Calculated properties

Crystal  System  Functional  Remark  E_c (intrinsic, max. path slope, forward) [MV/cm]  Ideal coercive field from the steepest point of the switching energy profile, backward [MV/cm]
polar orthorhombic (Pca21) HfO2 with La on 3.12% of the cation sites, Gd on 3.12% of the cation sites and compensating vacancies on 1.56% of the O sites  stress-free, one quasi-random Hf30LaGdO63 cell, uniform polarization reversal with the polar and spacer layers swapping roles  DFT-PBEsol  the same calculation in r2SCAN+rVV10 missed its lab check; another path to the same state is lower; real films switch at far lower fields  16.1  13.9